- OZn, complex of substitutional copper on the zinc site and substitutional aluminum on the zinc site, charge +1, spin 1/2, about Cs symmetry, nucleus: O with 1 Cu at 1.92 Å and 3 Zn at 1.99 Å, 1.92 Å from the atom with the most spin: DD-PBE0 on HSE06 geometries isotropic ¹⁷O hyperfine coupling a -36.0 MHz, axial ¹⁷O hyperfine coupling b (A∥ = a + 2b) -15.9 MHz, quadrupole coupling eQVzz/h of ¹⁷O -1.83 MHz, net spin on the atom (in its Voronoi cell) 0.089 electrons
- monoclinic HfO2, substitutional selenium on the oxygen site, charge +1, spin 1/2, on the O site with 3 Hf at a mean 2.08 Å, about C1 symmetry, nucleus: O with 3 Hf at 2.08 to 2.19 Å, 2.55 Å from the atom with the most spin: PBEsol on HSE06 geometries (remark: this charge is never the stable one) isotropic ¹⁷O hyperfine coupling a -10.1 MHz, axial ¹⁷O hyperfine coupling b (A∥ = a + 2b) -8.89 MHz, quadrupole coupling eQVzz/h of ¹⁷O -1.14 MHz, net spin on the atom (in its Voronoi cell) 0.058 electrons
- anatase TiO2 (space group I41/amd), vanadium (V, which isn't a vacancy) on Ti's site, charge 0, spin 1/2, about Cs symmetry, nucleus: O with 1 V at 1.87 Å and 2 Ti at 1.97 to 1.98 Å, 1.87 Å from the atom with the most spin: r²SCAN on HSE06 geometries (remark: in a test radical the isotropic part was over 25% off the all-electron value) isotropic ¹⁷O hyperfine coupling a 2.51 MHz, axial ¹⁷O hyperfine coupling b (A∥ = a + 2b) -3.70 MHz
- ordered Hf0.5Zr0.5O2 (space group Pc, #7), complex of substitutional tungsten on the hafnium site and substitutional strontium on the hafnium site, polar orthorhombic phase, Hf and Zr in alternate (001) planes, charge -2, spin 1, about C1 symmetry, nucleus: O with 2 Zr at 2.08 to 2.35 Å, 1 W at 2.12 Å and 1 Hf at 2.21 Å, 2.12 Å from the atom with the most spin: HSE06 isotropic ¹⁷O hyperfine coupling a 0.83 MHz, axial ¹⁷O hyperfine coupling b (A∥ = a + 2b) 2.28 MHz, quadrupole coupling eQVzz/h of ¹⁷O -2.86 MHz, field-gradient asymmetry η 0.58, net spin on the atom (in its Voronoi cell) 0.045 electrons, net p spin on the atom (in its PAW sphere) 0.007 electrons